Computed values

CuHgSI(010) [Pna2_1, orthorhombic], 8.3-Å-thick slab; DFT-HSE06; avg. NN distance r_NN 2.384 Å; film thickness t from the outermost nuclear positions 6.628 Å; shortest interatomic distance 2.210 Å
Fe7Al2 intermetallic [P-3m1, trigonal], neutral V_Al, simulation box of 36 atoms; DFT-PBEsol; near-Fermi-level density of states (DOS, window half-width ≈ 0.4 eV) 0.885 states/eV per atom; spin polarization near the Fermi level -3.01 %; total magnetization of the cell 57.24 μ_B; highest spin moment of any atom 2.373 μ_B
Y3Cu2Zn4 intermetallic [C2/m, monoclinic], (001) facet, 15.1-Å-thick slab; HSE12s; computed E_g 0.00 eV
Mn2CoPtNi8 intermetallic [P2/m, monoclinic]; DFT-HSE06; formation energy from the elements -0.24 eV/atom
BiSbTe [Pnma, orthorhombic], neutral Bi_Te, simulation box of 24 atoms; DFT-HSE06; computed energy of the lowest unoccupied state relative to the highest occupied state 0.000 eV
IrNi intermetallic [R-3m, rhombohedral], (10-10) facet, 6.1-Å-thick slab; DFT-PBEsol; workfunction 5.16 eV
cristobalite silicon(IV) oxide(101) [P4_12_12, tetragonal], 4.1-Å-thick slab; non-SCC DFTB (tight binding); specific surface energy 0.67 J/m^2; vs observed: SiO2 (phase not stated): mean surface energy = 0.2577 J/m² (powder, filler surface in air, sum of dispersion and polar components, gravimetric wetting measurement)
Ge (germanium) [P-3m1, trigonal], Rh_Ge, substitution level 1/36; DFT-HSE06 (remark: doubtful: the k-mesh, or the interpolation on it, may be too coarse); total magnetization of the cell 1 μ_B; highest spin moment of any atom 0.034 μ_B
BaCu2P2 (barium copper phosphide) [Cmme, orthorhombic], As_P (4-fold site), substitution level 1/12; DFT-r2SCAN; a 6.083 Å; b-axis length 6.090 Å; c-axis length 9.913 Å; average distance from the dopant site to its 4 nearest neighbors 2.496 Å; change in average atomic volume 0.590 %
VSnS4 (vanadium tin sulfide) [P2/c, monoclinic]; TASK; near-Fermi-level density of states (DOS, window half-width ≈ 0.4 eV) 0.229 states/eV per atom; spin polarization near the Fermi level 97.28 %; highest spin moment of any atom 1.352 μ_B
Rb2TeBr6 [I4/m], (101) surface, 6.2 Å film; HSEsol; computed minimum direct energy gap 3.255 eV
WPt5Zn4 intermetallic [P4/mmm, tetragonal], (110) facet, 5.9-Å-thick slab; PET-OMat-S (machine-learned potential); specific surface energy 1.73 J/m^2
MnFe5Ge3 (manganese iron germanide) [P-31m, trigonal], Co_Mn (8-fold site), substitution level 1/4; DFT-r2SCAN (remark: doubtful); substitution energy -0.28 eV
CoNiCuSi (cobalt nickel copper silicide) [F-43m, cubic], Ir_Co, substitution level 1/8; HISS; near-Fermi-level density of states (DOS, window half-width ≈ 0.4 eV) 0.247 states/eV per atom; spin polarization near the Fermi level -18.11 %
LaRh2 [P63/mmc]; r2SCAN+SOC; computed E_g 0.00 eV; vs observed: LaRh2 (Fd-3m): band gap = 0 eV (a metal, no gap)
TaIr3Si2 (tantalum iridium silicide) [P4/mmm, tetragonal]; HISS; near-Fermi-level density of states (DOS, window half-width ≈ 0.4 eV) 0.310 states/eV per atom